Computed values

Within DFT (r2SCAN), Li4VO4Cl (No. 4) is found to have a formation energy of -2.43 eV/atom.
KMnSb (No. 129) was studied in DFT (PBE), where its formation energy equals -0.24 eV/atom.
Within r²SCAN+U, K3NaFe2O8 (P-3m1) is found to have a formation energy of -1.39 eV/atom.
La2GdNi6 (No. 164) was studied in DFT (r2SCAN), where its formation energy equals -0.28 eV/atom.